Calculated properties

Formula	System	Method	Remark	Transition level above valence band of amorphous Si3N4 (0/-1) [eV]
N vacancy in the near-interface region of a SiO₂/Si₃N₄ heterostructure	d_int = 0.7 Å (in a-Si₃N₄, from interface #1)	HSE06 hybrid DFT	one site in one model; a metastable level; this method missed its lab check	2.78